{"formula": "AsCuO6Te", "sg": "P-31c", "xc": "r2SCAN+U", "volume [Å³/atom]": 11.4}
{"formula": "Mg2NiPtZn2Zr2", "sg": "P-4m2", "xc": "r2SCAN meta-GGA", "permittivity at 633 nm (ε1)": 1.8, "permittivity at 633 nm (ε2)": 16}
{"formula": "NbO8Ti3", "sg": "C2/m", "xc": "r2SCAN+U", "shear modulus [GPa]": 108, "Young's modulus [GPa]": 280, "Poisson ratio": 0.29, "density [g/cm³]": 4.63, "hydrostatic bulk modulus [GPa]": 224, "universal anisotropy index": 1.3}
{"formula": "Al3GeSc2", "sg": "R-3m", "xc": "r2SCAN meta-GGA", "plasma frequency [eV]": 3.04, "rms Fermi velocity [×10⁵ m/s]": 4.55, "resistivity times mean free path [×10⁻¹⁶ Ω m²]": 24.9, "lowest plasma frequency [eV]": 2.87, "highest plasma frequency [eV]": 3.11, "resistivity times mean free path along best axis [×10⁻¹⁶ Ω m²]": 23.6}
{"formula": "C5H5N5O2", "sg": "P-1", "xc": "r2SCAN+rVV10", "nearest neighbours (C–H) [Å]": 1.08, "nearest neighbours (N–N) [Å]": 1.13, "nearest neighbours (O–N) [Å]": 1.25, "nearest neighbours (C–N) [Å]": 1.30}
{"formula": "IrPt3Si4Y2", "sg": "P-4m2", "xc": "r2SCAN meta-GGA", "interband ε2 (0.5 eV)": 29, "interband ε2 (0.75 eV)": 17, "interband ε2 (1 eV)": 14, "interband ε2 (1.25 eV)": 20, "interband ε2 (1.5 eV)": 18, "interband ε2 (2 eV)": 14}
{"formula": "Mn3Ni", "sg": "Fm-3m", "xc": "r2SCAN meta-GGA", "plasma frequency [eV]": 5.15, "rms Fermi velocity [×10⁵ m/s]": 4.37, "resistivity times mean free path [×10⁻¹⁶ Ω m²]": 8.70, "spin polarisation of current [%]": 25}
{"formula": "Cu2HfSe3", "sg": "P2_1/m", "xc": "r2SCAN+rVV10", "mean electron effective mass [m_e]": 0.58}
{"formula": "Ba3Be2O6Sr", "sg": "P-3m1", "xc": "r2SCAN meta-GGA", "distance to the next valence band [eV]": 0.10}
{"formula": "BaCu3O12Ti4", "sg": "Im-3", "xc": "r2SCAN meta-GGA", "gap slope with pressure [meV/GPa]": 0.1, "calculated gap slope with log volume [eV]": -0.03, "calculated least direct gap slope with log volume [eV]": -0.03, "log moment slope with log volume": 0.23, "hydrostatic bulk modulus [GPa]": 220}
{"formula": "Ga3La2Ni4Pd", "sg": "P-4m2", "xc": "r2SCAN meta-GGA", "nearest neighbours (Ni–Ga) [Å]": 2.39, "nearest neighbours (Ni–Pd) [Å]": 2.53, "nearest neighbours (La–Ni) [Å]": 3.10}
{"formula": "Na5MnS4", "sg": "Pmmn", "xc": "r2SCAN meta-GGA", "other spins edge below the valence band top [eV]": 0.94, "other spins edge above the conduction band bottom [eV]": 1.92}
{"formula": "nickel phosphorus triselenide (NiPSe3)", "sg": "R-3", "xc": "r2SCAN+rVV10", "shear modulus [GPa]": 21.8, "Young's modulus [GPa]": 54.4, "Poisson ratio": 0.25, "density [g/cm³]": 5.07, "hydrostatic bulk modulus [GPa]": 26.5, "universal anisotropy index": 6.1}
{"formula": "AsBrHg3S4", "sg": "P6_3mc", "xc": "r2SCAN meta-GGA", "field gradient Vzz (As) [×10²¹ V/m²]": -17.4, "field gradient's asymmetry (As)": 0.00, "quadrupole coupling size (As) [MHz]": 131, "highest NQR line (As) [MHz]": 65.4, "field gradient Vzz (Br) [×10²¹ V/m²]": 3.80, "field gradient's asymmetry (Br)": 0.00}
{"formula": "CrZn4", "sg": "I4/m", "xc": "r2SCAN meta-GGA", "interband ε2 (0.5 eV)": 55, "interband ε2 (0.75 eV)": 55, "interband ε2 (1 eV)": 56, "interband ε2 (1.25 eV)": 37, "interband ε2 (1.5 eV)": 26, "interband ε2 (2 eV)": 21}
{"formula": "Ba7Sr5", "sg": "C2/m", "xc": "r2SCAN meta-GGA", "remark": "metallic, and in good metals electrons carry most of the heat", "bulk over shear modulus": 1.63, "longitudinal sound speed [km/s]": 2.31, "transverse sound speed [km/s]": 1.34, "mean sound speed [km/s]": 1.49, "Debye temperature [K]": 113, "minimum lattice thermal conductivity [W/(m K)]": 0.18}
{"formula": "BaCaSr", "sg": "P3m1", "xc": "r2SCAN meta-GGA", "volume [Å³/atom]": 54.1}
{"formula": "strontium monogermanide (SrGe)", "sg": "Pnma", "xc": "r2SCAN meta-GGA", "resistivity times mean free path along worst axis [×10⁻¹⁶ Ω m²]": 82.0}
{"formula": "Ga4NiPd3", "sg": "R3", "xc": "r2SCAN meta-GGA", "permittivity at 633 nm (ε1)": 2.4, "permittivity at 633 nm (ε2)": 31}
{"formula": "TlFeBr3", "sg": "Pnma", "xc": "r2SCAN+U+rVV10 shifted to the HSE06 gap", "onset of direct absorption at 1 per μm [eV]": 3.92, "calculated onset above band gap [eV]": 0.61, "onset of direct absorption at 10 per μm [eV]": 4.10, "direct absorption at 589 nm [per μm]": 0.00, "efficiency of an ideal solar cell 0.5 μm thick by direct absorption [%]": 0.2}
{"formula": "FeO10P2Ti2", "sg": "P2_1/c", "xc": "r2SCAN+U", "mean Bader basin volume (Fe) [Å³]": 9.5, "mean Bader basin volume (Ti) [Å³]": 7.1, "mean Bader basin volume (P) [Å³]": 2.7, "mean Bader basin volume (O) [Å³]": 14.6}
{"formula": "GeNi14Sb", "sg": "P4/mmm", "xc": "r2SCAN meta-GGA", "mean Bader charge (Ni) [e]": -0.04, "mean Bader charge (Ge) [e]": 0.14, "mean Bader charge (Sb) [e]": 0.35}
{"formula": "InRu6Ti5", "sg": "Immm", "xc": "r2SCAN meta-GGA", "calculated band gap [eV]": 0.00}
{"formula": "Ba3In4Pd4", "sg": "Immm", "xc": "r2SCAN meta-GGA", "formation energy [eV/atom]": -0.69}